Crystal  Space group  Theory  Result
TeSe2  #14  r²SCAN+rVV10  distance to the next valence band 0.00 eV
SnP7  #14  r²SCAN shifted to the HSE06 gap  refractive index at 589 nm (at 20° from a) 4.00; refractive index at 589 nm (along b) 4.38; refractive index at 589 nm (at 53° from c) 4.36
Ca10(AsO4)6S  #147  DFT-HSE06  computed least direct gap 4.45 eV; computed band gap with spin-orbit coupling 4.42 eV
MgRu2Ge  #63  DFT-r2SCAN  field gradient Vzz (Mg) -0.97 ×10²¹ V/m²; field gradient's asymmetry (Mg) 0.84; quadrupole coupling size (Mg) 4.66 MHz; highest NQR line (Mg) 1.27 MHz; field gradient Vzz (Ru) 1.65 ×10²¹ V/m²; field gradient's asymmetry (Ru) 0.66
MgPt3Ga2  P6/mmm  DFT-r2SCAN  interband ε2 (0.5 eV) 64; interband ε2 (0.75 eV) 31; interband ε2 (1 eV) 20; interband ε2 (1.25 eV) 20; interband ε2 (1.5 eV) 16; interband ε2 (2 eV) 11
Ba2Pd4GeAs3  #115  DFT-r2SCAN  wavelength (dip in reflectance) 460 nm; reflectance (dip in reflectance) 22 %
Ba2Eu2ZnPtO8  #62  DFT-r2SCAN  net magnetic moment 0.86 μB/atom
C16H11ClO2  P-1  r²SCAN+rVV10  mean electron effective mass 4.50 m_e
LaMgAg  P-6m2  DFT-r2SCAN  permittivity at 633 nm (ε1) -14; permittivity at 633 nm (ε2) 12
K3Ag  #225  DFT-r2SCAN  shear modulus 1.6 GPa; Young's modulus 4.5 GPa; Poisson ratio 0.39; density 2.10 g/cm³; hydrostatic bulk modulus 6.9 GPa; universal anisotropy index 1.1
Ca2Zn3Al5  #115  DFT-r2SCAN  mean Bader charge (Ca) 1.37 e; mean Bader charge (Zn) -0.95 e; mean Bader charge (Al) 0.02 e
LiCoPaO4  #74  DFT-HSE06  sizes of the largest moments within atomic spheres (Co) 2.62 μB
Ba3Au3Zn8  #71  DFT-r2SCAN  formation energy -0.37 eV/atom
MgIn2Se2S2  #166  r²SCAN+rVV10 shifted to the HSE06 gap  refractive index at 589 nm (across c) 2.58; refractive index at 589 nm (along c) 2.70
La2SbO  P4/nmm  r²SCAN+rVV10  mean interband ε2 from 800 to 2500 nm 4.9
SbI3Br2Cl6  P-1  DFT-HSE06  computed band gap 2.09 eV